PBEsol run on ScNbC2 [Pmma], on the lattice of ScNbB2 finished: mean density of states in a window of roughly ±0.4 eV centred on EF = 0.175 states/eV per atom
PBEsol run on orthorhombic MnFe2Pt2Pd7 [Pmm2, no. 25] finished: mean density of states in a window of roughly ±0.4 eV centred on EF = 0.954 states/eV per atom, electron spin polarization in an energy window around EF = -26.98 %, maximum spin magnetic moment on a single atom = 3.810 Bohr magnetons
PBEsol run on trigonal Si2CGe [P3m1, no. 156], +1% biaxial strain in the (0001) plane, other dimensions held finished: mean density of states in a window of roughly ±0.4 eV centred on EF = 0.224 states/eV per atom, E(ε) − E(0) = 1.667 meV per atom, average in-plane stress (tensile positive) = 1.955 GPa
PBE run on monoclinic ordered TiGe0.25Si1.75 [C2, no. 5], +1.2% uniaxial strain along [001] finished: mean density of states in a window of roughly ±0.4 eV centred on EF = 0.379 states/eV per atom, E(ε) − E(0) = 2.303 meV per atom, uniaxial tensile stress (negative in compression) = 4.163 GPa
PBE+U run on orthorhombic FeSeO4 [Cmcm, no. 63] (remark: not the ground state) finished: mean density of states in a window of roughly ±0.4 eV centred on EF = 0.163 states/eV per atom, electron spin polarization in an energy window around EF = 81.61 %, maximum spin magnetic moment on a single atom = 3.753 Bohr magnetons
r2SCAN run on V2RuCoGe2 [Pmn21] finished: mean density of states in a window of roughly ±0.4 eV centred on EF = 0.873 states/eV per atom
PBE run on orthorhombic ZrHf2MoSi8 [C222, no. 21], on the lattice of ZrTi2MoSi8 finished: mean density of states in a window of roughly ±0.4 eV centred on EF = 0.281 states/eV per atom
PBEsol run on tetragonal AuNi2 [I4/mmm, no. 139], spins ferromagnetic finished: mean density of states in a window of roughly ±0.4 eV centred on EF = 1.284 states/eV per atom, electron spin polarization in an energy window around EF = -51.82 %, maximum spin magnetic moment on a single atom = 0.481 Bohr magnetons